Task: estimate the HSE06 hybrid DFT result for Ag substituting for Pt in Pt2Si in I4/mmm (1 in 16).
Answer: energy of substitution 2.08 eV

Task: estimate the GAM result for a Ni-on-Fe substitution in FeMnAl2 in #123 (1 in 8) (remark: doubtful: it includes the strain energy of another functional's geometry).
Answer: energy of substitution -1.97 eV

Q: What does HSE06 hybrid DFT give for As substituting for Ge (9-fold site) in Sc3Pd2Ge4 in C2/m (1 in 12)?
A: The energy of substitution is -0.46 eV.

Task: estimate the PET-MAD-S 1.6 (machine-learned potential) result for In substituting for Au in Sr2Au2Bi in P4/mbm (1 in 12).
Answer: energy of substitution 0.75 eV

Q: What does HSE06 hybrid DFT give for a Mg-on-Sc substitution in YScAl4 in #216 (1 in 8)?
A: The energy of substitution is 1.48 eV.

Q: What does r2SCAN meta-GGA give for a Br-on-Te substitution in CuCo2Te4 in #141 (1 in 16)?
A: The energy of substitution is -0.01 eV.

Task: estimate the DFT-LDA result for a Br-on-C substitution (5-fold site) in rhombohedral aluminum carbide in #166 (1 in 27) (remark: doubtful: it includes the strain energy of another functional's geometry).
Answer: energy of substitution 4.76 eV

Q: What does optPBE-vdW give for a Sn-on-Si substitution in LaScRhSi2 in #119 (1 in 10)?
A: The energy of substitution is 0.61 eV.

Task: estimate the DFT (PBEsol) result for Cl substituting for Te (site 1 of 6) in MgCd4HgTe6 in Cm (1 in 18).
Answer: energy of substitution 0.22 eV

Q: What does DFT-LDA give for a Sb-on-Ti substitution in ScAgTiS4 in #74 (1 in 4) (remark: doubtful: it includes the strain energy of another functional's geometry)?
A: The energy of substitution is 3.44 eV.

Q: What does rSCAN give for P substituting for As (next to 6 Os and 3 Zr) in ZrOsAs in P31m (1 in 9) (remark: doubtful: it includes the strain energy of another functional's geometry)?
A: The energy of substitution is -0.97 eV.

Task: estimate the DFT (PBEsol) result for a Cl-on-I substitution in CsH2I in #59 (1 in 8).
Answer: energy of substitution -0.55 eV

Task: estimate the optPBE-vdW result for F substituting for O in Cs4RhO4 in I4/m (1 in 16) (remark: not the ground state; doubtful: it includes the strain energy of another functional's geometry).
Answer: energy of substitution -2.27 eV

Task: estimate the PET-OMat-S (machine-learned potential) result for an As-on-Si substitution in SrNiSi2 in #166 (1 in 16).
Answer: energy of substitution -0.07 eV

Task: estimate the r²SCAN+SOC result for an As-on-N substitution (site 2 of 5) in Hf3ZrTiN5 in #160 (1 in 20) (remark: doubtful: it includes the strain energy of another functional's geometry).
Answer: energy of substitution 5.27 eV

Task: estimate the HSE06 hybrid DFT result for an Al-on-B substitution in tetragonal diiron boride in #140 (1 in 8) (remark: doubtful: it includes the strain energy of another functional's geometry).
Answer: energy of substitution 1.41 eV

Task: estimate the MACE-MPA-0 (machine-learned potential) result for a Ni-on-Al substitution in Ti2WAl in #123 (1 in 8).
Answer: energy of substitution 0.48 eV

Task: estimate the HSE06 hybrid DFT result for a Cd-on-Sc substitution (15-fold site) in Sc5Si3 in #193 (1 in 20) (remark: doubtful: it includes the strain energy of another functional's geometry).
Answer: energy of substitution 1.67 eV

Q: What does r2SCAN meta-GGA give for a La-on-Sc substitution (site 2 of 2) in yttrium scandate in #146 (1 in 8)?
A: The energy of substitution is 0.15 eV.

Q: What does r2SCAN meta-GGA give for an As-on-Se substitution in a sheet of Bi2S2Se (1 in 7)?
A: The energy of substitution is 1.97 eV.

Task: estimate the MACE-MPA-0 (machine-learned potential) result for Se substituting for As in In4NP2As in Pm (1 in 4).
Answer: energy of substitution -0.74 eV

Q: What does DFT (PBEsol) give for a Zn-on-Cu substitution (site 3 of 6) in AgCu2 in #8 (1 in 24)?
A: The energy of substitution is -0.36 eV.

Q: What does mBEEF give for Ge substituting for As (next to 4 In) in In3Ga2As2Sb3 in R3m (1 in 8) (remark: doubtful: it includes the strain energy of another functional's geometry)?
A: The energy of substitution is 1.15 eV.

Q: What does TM give for a Sb-on-Sn substitution in TlHSnF6 in #1 (1 in 4) (remark: doubtful: it includes the strain energy of another functional's geometry)?
A: The energy of substitution is 1.52 eV.

Task: estimate the PET-MAD-S 1.6 (machine-learned potential) result for a Li-on-Ge substitution (site 1 of 2) in germanium disulfide in #43 (1 in 12).
Answer: energy of substitution 0.62 eV

Q: What does SCAN+rVV10 give for a Se-on-Cl substitution in Y2H2ClI3 in #156 (1 in 4)?
A: The energy of substitution is 2.95 eV.

Task: estimate the DFT-LDA result for a Ca-on-Hg substitution in zinc-blende mercury selenide in #216 (1 in 16).
Answer: energy of substitution -2.91 eV

Task: estimate the r2SCAN meta-GGA result for a Hf-on-Na substitution (next to 8 Na) in Na5Li3 in #229 (1 in 20) (remark: doubtful).
Answer: energy of substitution 3.53 eV

Q: What does optB86b-vdW give for a Mn-on-vanadium substitution in tetragonal ZnV2O4 (1 in 8) (remark: doubtful: it includes the strain energy of another functional's geometry)?
A: The energy of substitution is 1.77 eV.

Q: What does DFT (PBEsol) give for a Pt-on-Co substitution in MgLaCoAl2 in #123 (1 in 8)?
A: The energy of substitution is -0.91 eV.

Task: estimate the DFT (PBEsol) result for a La-on-Mo substitution in rocksaline MgMoN2 (1 in 8).
Answer: energy of substitution 5.72 eV

Q: What does rVV10 give for a P-on-O substitution in Sr2CoO2Br2 in #139 (1 in 10) (remark: doubtful: two programs disagree under rVV10)?
A: The energy of substitution is 4.79 eV.